| Crystal | Symmetry | System | Theory | Remark | Result |
|---|---|---|---|---|---|
| orthorhombic Nb5N8 (041) | #35 | - | r²SCAN | - | surface energy 1.22 J/m2 |
| Co2Pt2N | I4/mmm | - | r²SCAN | - | density 14.54 g/cm³; energy above competing phases 231 meV/atom; cohesive energy 5.00 eV/atom; states at Fermi level 0.51 per eV per atom |
| CsPdCu4AuP2 | P4/mmm | - | r²SCAN | - | surface energy of the lowest termination of the easiest face 0.31 J/m²; work function of the lowest termination of the easiest face 1.09 eV |
| orthorhombic PaOI3 | #62 | - | r2SCAN+rVV10 | - | net magnetic moment 0.00 μB/atom |
| tetragonal Sn3O4 | #135 | - | r²SCAN | - | net magnetic moment 0.00 μB/atom |
| tetragonal spinel Zn2GeO4 | - | - | r²SCAN | - | shear modulus 78 GPa; Young's modulus 205 GPa |
| monoclinic Mn3Pd2Ge4 | #6 | - | r²SCAN | - | net magnetic moment 0.00 μB/atom |
| tetragonal AcRhAsO | #129 | - | r²SCAN | - | density 8.93 g/cm³; energy above competing phases -116 meV/atom; cohesive energy 5.80 eV/atom; states at Fermi level 0.31 per eV per atom |
| cubic Sc6Ti20WC26 | #225 | - | r²SCAN | the magnetic order is undecided | net magnetic moment 0.02 μB/atom |
| tetragonal Hf2C (310) | #136 | - | r²SCAN | - | surface energy 2.32 J/m2 |
| Zn3W3O8 | R-3m | - | r²SCAN | - | formation energy -1.77 eV/atom |
| Ni6Cu3InGa2 | P-3m1 | (0001) surface, slab: large | r²SCAN | - | adsorption energy of C by r2SCAN 4.50 eV; adsorption energy of CH3 by r2SCAN 1.04 eV; adsorption energy of C less that of CH3 by r2SCAN 3.47 eV |